Calculated properties

| compound | system | method | Hirshfeld charge on the Nb atom [e] | Hirshfeld charge on the phenyl ligand [e] | least positive Hirshfeld charge on one F atom [e] | most positive Hirshfeld charge on one F atom [e] | Hirshfeld spin population on the Nb atom | Hirshfeld spin population on the phenyl ligand |
|---|---|---|---|---|---|---|---|---|
| gaseous NbPhF4⁺ | doublet, cation of: tetrafluoro(phenyl)niobium | ωB97X-D3(BJ) | 1.13 | 0.68 | -0.22 | -0.18 | 0.00 | 1 |